DFT results

## AlInZn₄MgO₈ (No. 6)
r²SCAN, averaged at 300 K, over all directions results
average hole effective mass: 1.98 m₀

## cubic Li₂S
r²SCAN, averaged at 300 K, over all directions results
average hole effective mass: 1.17 m₀

## WTl₂O₄ (No. 62)
r²SCAN, without spin-orbit coupling, averaged at 300 K, over all directions results
average hole effective mass: 2.58 m₀

## fülöppite (Pb₃Sb₈S₁₅)
r²SCAN+rVV10, averaged at 300 K results
average hole effective mass: 1.44 m₀